Calculated properties

InGaZnO4 (space group P2/m), substitutional Mg on the Zn site adjacent to substitutional Al on the Ga site, Ga and Zn ordered in rows, charge 0, atom: Al with 5 O at 1.80 to 2.08 Å, part of the defect by HSE06 ΔSCF on r2SCAN geometries (remark: such values missed their lab check, which had only other elements) -> Al 2p XPS chemical shift vs. Al on the Ga site (q = 0) -0.02 eV
amorphous SiO2 bearing 4.1 OH groups per square nanometer, C atom (in a molecule with no bond to the surface; bonded to 3 H and C; one of 3 alike) of intact adsorbed NEt3, surface coverage 0.69 nm⁻² by PBEsol ΔSCF on r2SCAN+rVV10 geometries (remark: its lab check passed, but had no case like this; one small patch, and a learned potential made the glass; the surface is metastable, as it has a lower form; at best metastable, as a reacted form is lower) -> C 1s binding energy (referenced to the vacuum level of the adsorbate-free surface, calibrated to one measured line) 290.34 eV
initially bare monoclinic HfO2(-111), then modified (O replaced by 2 F: 0.8 per nm²), recoil ejection of HfF from the surface, kick along the outward normal to the group HfF as a whole with ligands that it shared with its neighbours, which has 5 Hf-O, 1 Hf-F and 1 F-Hf bonds to the surface and whose Hf lies 1.23 Å below the highest atom, 1.31 nm² cell at 0 K by r2SCAN -> mean Bader charge on the bonded F neighbors before the kick -0.76 e, mean Bader charge on the bonded Hf neighbors before the kick 2.64 e, mean Bader charge on the bonded O neighbors before the kick -1.30 e